First-principles data

At the DFT-r2SCAN level, the (101) surface plane of barium strontium iron oxide BaSr2Fe2O6 in #139 (7.6 Å film) (remark: not the ground state) shows a mean distance to the closest neighbouring atom of 2.088 angstrom, a film thickness (nucleus to nucleus) of 7.325 angstrom and a separation of the closest pair of atoms of 1.838 angstrom.
According to DFT-r2SCAN, the (001) surface plane of Mg-Hf-Ir compound MgHf5Ir6 in #71 (13.0 Å film) has a mean distance to the closest neighbouring atom of 2.741 angstrom, a film thickness (nucleus to nucleus) of 11.45 angstrom and a separation of the closest pair of atoms of 2.630 angstrom.
At the DFT-r2SCAN level, the (111) surface plane of calcium rhodium boride Ca2Rh6B in #225 (9.3 Å film) shows a mean distance to the closest neighbouring atom of 2.257 angstrom, a film thickness (nucleus to nucleus) of 7.775 angstrom and a separation of the closest pair of atoms of 2.069 angstrom.
According to DFT-HSE06, the (100) surface of CdZnS2 in Pmn21 (5.9 Å film) has a mean distance to the closest neighbouring atom of 2.339 angstrom, a film thickness (nucleus to nucleus) of 4.346 angstrom and a separation of the closest pair of atoms of 2.257 angstrom.
At the DFT-PBEsol level, a (001) film of Ni4S (about 10 Å thick, with Pd for the outermost Ni) shows a mean distance to the closest neighbouring atom of 2.162 angstrom, a thickness between the outermost atoms of 9.375 angstrom and a substituent–host NN distance in the slab of 2.213 angstrom.
At the DFT-PBEsol level, the (11-20) surface plane of Fe-Ir-Pd compound FeIr2Pd in #160 (6.7 Å film) shows a mean distance to the closest neighbouring atom of 2.532 angstrom, a film thickness (nucleus to nucleus) of 5.511 angstrom and a separation of the closest pair of atoms of 2.436 angstrom.
According to DFT-r2SCAN, the (110) surface plane of Zr-Fe-Rh compound Zr5Fe4Rh in #123 (4.5 Å film) has a mean distance to the closest neighbouring atom of 2.551 angstrom, a film thickness (nucleus to nucleus) of 2.556 angstrom and a separation of the closest pair of atoms of 2.529 angstrom.
At the DFT-HSE06 level, Ra2AsI(11-20) surface in #166 (9.8 Å film) shows a mean distance to the closest neighbouring atom of 3.318 angstrom, a film thickness (nucleus to nucleus) of 7.187 angstrom and a separation of the closest pair of atoms of 3.187 angstrom.
At the DFT-r2SCAN level, the (10-11) surface plane of Pt-Zn compound Pt3Zn2 in #166 (4.8 Å film) shows a mean distance to the closest neighbouring atom of 2.489 angstrom, a film thickness (nucleus to nucleus) of 4.578 angstrom and a separation of the closest pair of atoms of 2.439 angstrom.
At the DFT-r2SCAN level, the (110) surface plane of zirconium titanium niobium nitride Zr2TiNb2N5 in #107 (4.4 Å film) shows a mean distance to the closest neighbouring atom of 2.134 angstrom, a film thickness (nucleus to nucleus) of 2.488 angstrom and a separation of the closest pair of atoms of 2.080 angstrom.
According to DFT-PBEsol, a slab cut parallel to the (110) plane of Pd-Ni compound PdNi4 (about 8 Å thick ({210} on the underlying cubic axes), with Co for the outermost Ni) has a mean distance to the closest neighbouring atom of 2.400 angstrom, a thickness between the outermost atoms of 6.894 angstrom and a substituent–host NN distance in the slab of 2.345 angstrom.
According to DFT-r2SCAN, the (001) surface of Co4InO8 in F-43m (8.1 Å film) has a mean distance to the closest neighbouring atom of 1.871 angstrom, a film thickness (nucleus to nucleus) of 6.337 angstrom and a separation of the closest pair of atoms of 1.810 angstrom.
At the DFT-r2SCAN level, the (001) surface plane of Ti-Ga-Al compound TiGaAl in #141 (12.0 Å film) shows a mean distance to the closest neighbouring atom of 2.698 angstrom, a film thickness (nucleus to nucleus) of 10.33 angstrom and a separation of the closest pair of atoms of 2.661 angstrom.
At the DFT-r2SCAN level, the (001) surface plane of barium nickel silicide BaNiSi in #64 (11.3 Å film) shows a mean distance to the closest neighbouring atom of 2.565 angstrom, a film thickness (nucleus to nucleus) of 9.900 angstrom and a separation of the closest pair of atoms of 2.123 angstrom.
At the DFT-r2SCAN level, the (001) surface plane of hafnium titanium nitride Hf2Ti2N3 in #12 (10.1 Å film) shows a mean distance to the closest neighbouring atom of 2.078 angstrom, a film thickness (nucleus to nucleus) of 8.490 angstrom and a separation of the closest pair of atoms of 1.953 angstrom.
At the DFT-r2SCAN level, the (100) surface plane of Ta-Rh-Al compound TaRh2Al in #139 (6.1 Å film) shows a mean distance to the closest neighbouring atom of 2.635 angstrom, a film thickness (nucleus to nucleus) of 4.189 angstrom and a separation of the closest pair of atoms of 2.568 angstrom.
At the DFT-HSE06 level, CdCN2(11-20) surface in #166 (5.3 Å film) shows a mean distance to the closest neighbouring atom of 1.467 angstrom, a film thickness (nucleus to nucleus) of 3.544 angstrom and a separation of the closest pair of atoms of 1.218 angstrom.
According to DFT-HSE06, the (11-20) surface plane of barium vanadium fluoride BaV2F6 in #162 (11.0 Å film) (remark: not the ground state) has a mean distance to the closest neighbouring atom of 2.108 angstrom, a film thickness (nucleus to nucleus) of 10.04 angstrom and a separation of the closest pair of atoms of 1.993 angstrom.
At the DFT-r2SCAN level, the (110) surface of HfZr5Ru4 in P4/mmm (6.9 Å film) shows a mean distance to the closest neighbouring atom of 2.761 angstrom, a film thickness (nucleus to nucleus) of 4.666 angstrom and a separation of the closest pair of atoms of 2.665 angstrom.
According to DFT-HSE06, Pb2HgS2I2(010) surface in #12 (4.4 Å film) has a mean distance to the closest neighbouring atom of 2.641 angstrom, a film thickness (nucleus to nucleus) of 2.941 angstrom and a separation of the closest pair of atoms of 2.373 angstrom.
At the DFT-r2SCAN level, the (010) surface plane of Ti-Al compound TiAl5 in #12 (17.1 Å film) shows a mean distance to the closest neighbouring atom of 2.734 angstrom, a film thickness (nucleus to nucleus) of 15.26 angstrom and a separation of the closest pair of atoms of 2.670 angstrom.
According to DFT-r2SCAN, the (001) surface of GeSi2O6 in C2/c (9.0 Å film) has a mean distance to the closest neighbouring atom of 1.611 angstrom, a film thickness (nucleus to nucleus) of 10.54 angstrom and a separation of the closest pair of atoms of 1.503 angstrom.
At the DFT-r2SCAN level, the (100) surface plane of niobium tungsten boride NbWB in #63 (9.7 Å film) shows a mean distance to the closest neighbouring atom of 2.230 angstrom, a film thickness (nucleus to nucleus) of 8.025 angstrom and a separation of the closest pair of atoms of 1.798 angstrom.
At the DFT-PBEsol level, a (101) film of RbIF (about 8 Å thick (on the ordered crystal's own axes), with Cs for the outermost Rb) shows a mean distance to the closest neighbouring atom of 2.596 angstrom, a thickness between the outermost atoms of 6.526 angstrom and a substituent–host NN distance in the slab of 2.689 angstrom.
According to DFT-r2SCAN, the (100) surface of BaPtNiAl5 in Imm2 (6.2 Å film) has a mean distance to the closest neighbouring atom of 2.559 angstrom, a film thickness (nucleus to nucleus) of 4.675 angstrom and a separation of the closest pair of atoms of 2.345 angstrom.
According to DFT-PBEsol, a slab cut parallel to the (110) plane of Ba-Zn compound Ba2Zn (about 12 Å thick, with Ca for the outermost Ba) has a mean distance to the closest neighbouring atom of 3.174 angstrom, a thickness between the outermost atoms of 8.033 angstrom and a substituent–host NN distance in the slab of 3.079 angstrom.
At the DFT-r2SCAN level, PtPdTe2Se2(010) surface in #7 (13.0 Å film) shows a mean distance to the closest neighbouring atom of 2.610 angstrom, a film thickness (nucleus to nucleus) of 11.47 angstrom and a separation of the closest pair of atoms of 2.551 angstrom.
According to DFT-r2SCAN, the (100) surface plane of W-Rh-Pt compound WRhPt in #44 (4.1 Å film) has a mean distance to the closest neighbouring atom of 2.557 angstrom, a film thickness (nucleus to nucleus) of 2.740 angstrom and a separation of the closest pair of atoms of 2.320 angstrom.
At the DFT-r2SCAN level, the (100) surface plane of Mg-Au-Zn compound MgAuZn2 in #139 (4.0 Å film) shows a mean distance to the closest neighbouring atom of 2.657 angstrom, a film thickness (nucleus to nucleus) of 2.853 angstrom and a separation of the closest pair of atoms of 2.625 angstrom.
At the rVV10 level, a nanosheet of zirconium vanadium selenide ZrVSe4 in #10 (2 layers) shows a mean distance to the closest neighbouring atom of 2.593 angstrom, a thickness between the outermost atoms of 9.396 angstrom and a mean interlayer spacing ⟨d⟩ of 6.130 angstrom.
According to DFT-r2SCAN, the (010) surface plane of hafnium titanium nitride Hf2TiN in #71 (8.1 Å film) has a mean distance to the closest neighbouring atom of 2.140 angstrom, a film thickness (nucleus to nucleus) of 6.550 angstrom and a separation of the closest pair of atoms of 1.984 angstrom.
At the DFT-PBEsol level, the (101) surface of PdIn4 in P4/nbm (4.3 Å film) shows a mean distance to the closest neighbouring atom of 2.680 angstrom, a film thickness (nucleus to nucleus) of 4.492 angstrom and a separation of the closest pair of atoms of 2.639 angstrom.